Computed values

pristine Co(0001), C atom (bonded to 2 H, C and S) of intact adsorbed EtSH, adsorbed at an areal density of 1.19/nm² | r2SCAN on r2SCAN+rVV10 geometries (remark: at best metastable, as a reacted form is lower) | Bader effective charge of carbon in the ground state -0.09 e | Q_Bader of C (final state, incl. core-hole charge) -1.06 e | core-hole-induced increase in the adsorbate's Bader electron count (overestimates CT) 0.68
ZnMe2 adsorbed on Si(100)-(2×1), with one H on each dimer atom, coverage 0.85 per nm², reacted: split into ZnCH3 (on Si) and CH3 (on Si), 1 Zn-C bond opened | RPBE-D3//r2SCAN+rVV10 (remark: not checked against measurements; other products may be lower) | adsorption energy with surface reaction, referenced to the gas-phase molecule (exothermic negative) -0.52 eV
N on O's site in amorphous In2O3, mean over sites | DD-PBE0 (remark: a learned potential made the glass; not checked against measurements, and a related check on crystals missed; a single hole may be bound too weakly) | effective correlation energy U -0.14 eV
CF3(ads) on clean Cu(111), adsorbed without dissociation, 1.14/nm² | r2SCAN+rVV10 | adsorbate charge state from Bader charge analysis (net charge, electron gain negative) -0.49 e | change in work function on adsorption (ΔΦ) 0.54 eV | unsigned net spin moment of the adsorbate by Hirshfeld population analysis 0.00 μ_B
gas-phase DEA reaction C2F5Br + e⁻ → CF3CFBr⁻ + F, parent molecule: bromopentafluoroethane | PBE0-D3(BJ)//ωB97X-D3(BJ) (remark: not checked against measurements) | thermochemical onset at 0 K 2.80 eV
Pca2_1 HfO2 (001) slab in vacuum (6 cation layers), polar axis ∥ c, H2O adsorbed on both sides (3 per side per 26 Å² cell), the positive side losing 1 H⁺ per cell to the negative side | r2SCAN+rVV10 (remark: not checked against measurements) | surface energy γ (mean of both faces, relative to the crystal and free H2O at 0 K) -0.58 J/m^2 | total energy referenced to the bulk monoclinic (P21/c) crystal and isolated H2O molecules at T = 0 K -112.2 meV per cation | bulk energy of the parent phase with respect to monoclinic P21/c bulk 44.8 meV per cation
monolayer of NbOBr2 isostructural with NbOI2, in a form with the cell's two metals shifted opposite ways, on the polar form's lattice | PBEsol (remark: not checked against measurements) | ΔE relative to the polar phase 5.59 meV per 8-atom cell
an isolated pair of neutral Rb and Pd atoms, lowest electronic state found, head-on collision, by centre-of-mass energy | scalar-relativistic PBE0 (remark: not checked against measurements) | r_min(E = 1 eV) 1.959 Å | r_min(E = 3 eV) 1.829 Å | r_min(E = 10 eV) 1.624 Å | r_min(E = 30 eV) 1.399 Å | r_min(E = 100 eV) 1.137 Å | r_min(E = 300 eV) 0.908 Å
amorphous Al2O3 on amorphous SiO2, O atom (bonded to 3 Al at 1.73 to 1.91 Å; 2.2 Å from the defect's centre; 5.2 Å into the amorphous Al2O3 from the interface) at an O vacancy (charge 0; 4.4 Å into the amorphous Al2O3 from the interface) in a stack | r2SCAN ΔSCF on HSE06 geometries (remark: atoms' shifts narrowly missed their lab check; one small model of the interface; includes a wider rearrangement of the stack; atoms move off their sites) | ΔEB(O 1s) referenced to the average line position inside the a-Al2O3 layer without the defect -0.75 eV
bare W(110), MoOCl4 adsorbed on a full inhibitor layer of pyridine (bound by pyridine → C5H4N* + ½ H2; 4.7 per nm²), less one molecule per cell,, 1.48 nm² cell | r2SCAN+rVV10 (remark: the inhibitors move aside, over an unknown barrier) | minimum interatomic distance between Cl of the adsorbed molecule and W of the substrate surface 2.51 Å | minimum interatomic distance between O of the adsorbed molecule and W of the substrate surface 2.05 Å | z-position of the precursor Mo relative to the top heavy atom of the undisturbed layer -1.2 Å | net Bader charge of the adsorbed molecule -1.99 e
In/1H-WSe2 free-standing monolayer with one Se2 double vacancy, both Se atoms of a column removed (one In atom) | HSE06+rVV10 on r2SCAN+rVV10 geometries (remark: the same calculation in r2SCAN+rVV10 missed its lab check; the saddle is unconfirmed) | energy of the transition state for crossing the sheet, with the free atom as zero 0.65 eV | ΔETS for passing through the sheet (ref. adatom on pristine sheet) 1.53 eV
rutile TiO2/GeO2 (110) superlattice, 1 and 3 cation planes in turn, stress-free, space group Pmm2, the ideal rutile cell's axes a ≤ b | PBEsol (remark: the same calculation in r2SCAN+rVV10 missed its lab check; functionals disagree on whether it's polar; the cell is polar, so this may be a frozen ferroelectric's response; undoped rutile TiO2 comes out much too soft) | frequency of the soft mode polarized along a 260 cm-1 | b-axis soft-mode frequency 260 cm-1 | frequency of the c-polarised soft phonon 86 cm-1 | soft-mode fraction of the ionic dielectric constant along a 0.31 | relative contribution of the soft mode to the lattice dielectric constant along b 0.31 | fraction of the c-axis ionic permittivity due to the soft mode 0.53
Si3H8/PtSi(011), Si-terminated, axes b < a < c | detailed balance with unit sticking on rev-vdW-DF2 (remark: this method missed its lab check on binding energies) | log10 k_des (s⁻¹) at 200 °C 11.8 | log10 k_des (s⁻¹) at 300 °C 12.5 | log10 k_des (s⁻¹) at 400 °C 13.0
the gas-phase ion-pair formation e⁻ + CF3O → CF3⁺ + O⁻ + e⁻, parent molecule: trifluoromethoxy radical | ωB97M-V//ωB97X-D3(BJ) (remark: not checked against measurements) | thermochemical onset at 0 K 11.73 eV
Ba–W pair (neutral atoms, isolated), lowest-energy electronic state found | scalar-relativistic r2SCAN | highest occupied molecular orbital energy at a separation of 0.9 Å -4.61 eV | highest occupied molecular orbital energy at a separation of 1 Å -4.48 eV | highest occupied molecular orbital energy at a separation of 1.1 Å -4.49 eV | highest occupied molecular orbital energy at a separation of 1.2 Å -4.17 eV | highest occupied molecular orbital energy at a separation of 1.3 Å -4.49 eV | highest occupied molecular orbital energy at a separation of 1.4 Å -3.57 eV
supported Ta_6 cluster on bare MgO(100), non-reacted adsorption configuration | r2SCAN+rVV10 (remark: this method missed its lab check; the flat form isn't level) | energy of the heaped or upright form less the flat-lying form -1.91 eV
non-crystalline In-Zn oxide of metal composition In:Zn = 2:1, O atom (bonded to 2 In and 2 Zn; 2.43 Å from the defect) at interstitial H (charge +1; as a hydroxyl; nearest metals Zn at 2.4 Å, Zn at 2.5 Å, In at 2.6 Å, In at 2.7 Å and In at 2.9 Å) | HSE06 on r2SCAN geometries (remark: such values missed their lab check; a learned potential made the glass) | C_Q (e²qQ/h) of ¹⁷O 3.99 MHz
the reaction CH3NH* → CH3N* + H* on Al/Rh-terminated RhAl(110) | r2SCAN+rVV10//rev-vdW-DF2 (remark: the same calculation in rev-vdW-DF2 missed its lab check) | activation barrier relative to the adsorbed reactant 0.89 eV
gas-phase reaction MoCpH(CO)3 + NH3 → MoCp(NH2)(CO)3 + H2 | transition-state theory on PBE0-D3(BJ) (remark: not checked against measurements; the barrier from the reactants' complex may be much higher) | log10 of the effective first-order rate constant in s⁻¹ for 100 Pa of coreactant at 200 °C -28.3 | log10 of the effective first-order rate constant in s⁻¹ for 100 Pa of coreactant at 300 °C -22.9 | log10 of the effective first-order rate constant in s⁻¹ for 100 Pa of coreactant at 400 °C -19.1
Cl-covered Si(001)-2×1, neutral Te atom on Si's site, 2.36 nm² cell | HSE06-D3(BJ)//r2SCAN+rVV10 (remark: r2SCAN+rVV10 missed its lab check; includes a rearrangement of the surface; its electronic state is in doubt) | segregation energy from the ninth to the top atomic layer, negative if favourable -1.47 eV | layer-9-to-layer-3 segregation energy, beneath-dimer-row position, negative values favour segregation -0.31 eV
θ-aluminium oxide, V_Al, charge -2, spin 1/2, on the Al site with 4 O at a mean 1.77 Å, about Cs symmetry, nucleus: Al with 4 O at 1.73 to 1.77 Å, 3.18 Å from the atom with the most spin | HSE06 (remark: the isotropic part lacks core polarization) | aluminum-27 A-tensor principal value closest to zero 0.72 MHz | principal ²⁷Al hyperfine coupling of second-largest magnitude -1.06 MHz | ²⁷Al principal hyperfine constant Aii (largest in magnitude) -1.11 MHz
atomic I adsorbed on Ni-terminated δ-Ni2Si(100) (axes b < a < c) | r2SCAN+rVV10//rev-vdW-DF2 (remark: the same calculation in rev-vdW-DF2 missed its lab check) | surface binding energy of the adsorbate, Eb (negative if bound) -3.24 eV | formation energy (reference species: HI(g), H2(g)) -2.14 eV
non-crystalline Ga-Zn oxide of metal composition Ga:Zn = 5:1, O atom (bonded to 2 Ga and 1 Zn; 3.11 Å from the defect) at interstitial H (charge +1; as a hydroxyl; nearest metals Ga at 2.3 Å, Ga at 2.4 Å, Zn at 2.4 Å, Ga at 2.7 Å and Ga at 2.8 Å) | r2SCAN (remark: such values missed their lab check; a learned potential made the glass) | C_Q (e²qQ/h) of ¹⁷O 5.76 MHz | ηQ 0.41
rutile-structured TiO2 with 2 aluminum substituted for titanium and 1 missing oxygen atom per 16 formula units, lowest arrangement found, (100) film at -2% biaxial strain, space group Cm, the ideal rutile cell's axes, single domain at 0 K and fixed strain | r2SCAN+rVV10 with PBEsol's Born charges and ε∞ (remark: this method missed its lab check; the rutile cell can't hold a distortion that may lower it; undoped rutile TiO2 comes out much too soft) | cross-plane relative permittivity εr from the D–E chord between ±1 MV/cm 76.3 | P_ind normal to the film (E = 1 MV/cm, stiffer sense) 6.48 μC cm⁻² | stored energy density at an out-of-plane field of 1 MV/cm in the stiffer direction 3.14 J/cm³
sinoite (disilicon dinitride oxide), P_Si, charge 0, spin 1/2, about C1 symmetry, nucleus: O with 2 Si at 1.61 Å, 3.82 Å from the atom with the most spin | DD-PBE0 on HSE06 geometries (remark: this charge is never the stable one) | isotropic hyperfine parameter a for ¹⁷O -6.93 MHz | ¹⁷O axial hyperfine parameter b with A∥ = a + 2b -0.63 MHz | oxygen-17 quadrupole coupling constant (QCC) -5.24 MHz | Voronoi spin population of the atom 0.006 electrons
isomerization of the cyclic adsorbate cyclo[C(CH2CH3)(O)CHCCHCH]* to ring-opened CH3CH2C(O)CHCCHCH* on Ir(211) | r2SCAN+rVV10//rev-vdW-DF2 (remark: not checked against measurements) | reaction energy for separately adsorbed reactants and products -1.08 eV
OH-functionalized amorphous SiO2 at 4.1 OH/nm², etch step (*O)2Si(OH)2 + H2O(g) → (*O)Si(OH)3 + *OH (H2O breaking the Si-O back bond; once the site has reacted with 1 H2O), scission of the 1.63 Å bond at the Si with starting Si-O bonds of 1.62, 1.63, 1.63 and 1.64 Å, in-plane cell area 1.45 nm² | r2SCAN+rVV10 (remark: one patch of a glass that a learned potential made; one site of one small amorphous model; the surface is metastable, as it has a lower form; charges from the smooth valence density) | total Bader charge of the gas-derived atoms at the transition state -0.04 e | q_Bader summed over the atoms from the gas (adsorbed product state) -0.09 e
wurtzite Al0.75Sc0.25N with B on 2.08% of the cation sites, stress-free, one quasi-random Al35Sc12BN48 cell, uniform polarization reversal through the layered hexagonal structure | r2SCAN+rVV10 (remark: this method missed its lab check; real films switch at far lower fields) | intrinsic coercive field from max. dE/dP along the path, forward switching 17.5 MV/cm | Ec,int from the path's maximum slope, backward direction 17.2 MV/cm
amorphous In-Ga-Zn oxide (In:Ga:Zn = 1:1:2), O atom (neighbours Ga at 1.85 Å (which has 4 O), Zn at 1.96 Å (4 O), Zn at 2.06 Å (4 O), In at 2.27 Å (6 O); 2.86 Å from the defect) at an O vacancy (charge +2; the missing O was bonded to 1 In, 1 Ga and 2 Zn; nearest metals Zn at 2.4 Å, In at 2.4 Å, Zn at 2.6 Å, Ga at 2.8 Å and Ga at 3.6 Å), 1 eV broadening, energy scale calibrated to ZnO's measured peak | r2SCAN with a full core hole (remark: not checked against measurements; a learned potential made the glass; includes a lasting rearrangement of the glass) | X-ray absorption cross-section σ at O K-edge peak 1 of 4 0.81 Mb | cross section at the 2nd of 4 maxima in the O K-edge NEXAFS 0.93 Mb | σ_peak (O K-edge XAS, peak 3 of 4) 0.89 Mb | oxygen K-edge X-ray absorption cross section at peak 4 of 4 0.49 Mb
metallic rhodium [#225], free-standing (111) slab, 3.08 nm thick,, 14 monolayers | RPBE on rescaled r2SCAN geometries (remark: this method missed its lab check on elements' work functions) | WF 4.96 eV
gas-phase dissociative electron attachment e⁻ + ZrCl3(NEtMe) → ZrCl2(NEtMe) + Cl⁻ | r2SCAN-D4//ωB97X-D3(BJ) (remark: not checked against measurements) | thermochemical onset at 0 K 1.47 eV
interstitial N2 molecule in a-InGaZnO of composition In:Ga:Zn = 1:3:2, at a void-edge site hosting molecular N2 at q = 0, neither N coordinated to a metal, EF = EC, N2 gas reference | HSE06 (remark: a learned potential made the glass; not checked against measurements; without dispersion; one site in one model) | charged-state formation energy (q = 0) 1.42 eV